{"formula": "monoclinic HfO2", "sg": "P21/c", "case": "Mg on Hf's site, charge -2", "xc": "r2SCAN", "remark": "such values missed their lab check, which had only other elements; the frozen core may make Hf's shifts 10 to 20% too large", "initial-state ΔBE(Hf 4f) vs. defect-free crystal (single atom at r = 3.2 Å from defect center) [eV]": -0.58, "initial-state Hf 4f core-level binding energy shift relative to the pristine crystal, averaged over 2 atoms at 3.4 Å from the defect center (lower value of 2 inequivalent site types at that distance) [eV]": -0.56, "initial-state Hf 4f core-level binding energy shift relative to the pristine crystal, averaged over 2 atoms at 3.4 Å from the defect center (higher value of 2 inequivalent site types at that distance) [eV]": -0.45, "initial-state ΔBE(Hf 4f) vs. defect-free crystal (single atom at r = 3.5 Å from defect center) [eV]": -0.47, "initial-state ΔBE(Hf 4f) vs. defect-free crystal (single atom at r = 3.6 Å from defect center) [eV]": -0.50}